With PBE, we obtain for ordered Cd0.5Zn0.5O in Pmc21, #26 ([100] axis strained by +1.5%, remaining dimensions unchanged) an energy relative to the unstrained structure of 1.289 meV per atom and a stress along the uniaxial loading direction (positive for tension) of 2.115 GPa.
With PBEsol, we obtain for W2MoSi6 (tungsten molybdenum silicide) in C222, #21 (remark: without LO-TO splitting) a maximum zone-center phonon frequency (no LO-TO splitting) of 421 cm^-1.
Calculations on La2PbHfO6 (lanthanum lead hafnium oxide) in R-3, #148 with SevenNet-0 (machine-learned potential) yield a formation energy per atom of -2.98 eV atom⁻¹.
Calculations on TaWN2 in Pmm2 (+3% biaxial strain in the (100) plane) with PBE yield a lattice constant a of 2.843 Å, a b lattice parameter of 3.000 Å, a c-axis lattice parameter of 5.194 Å, a ρ of 14.73 g cm⁻³, a mean nearest-neighbour distance of 2.238 Å and a minimum first-shell distance around W of 2.234 Å.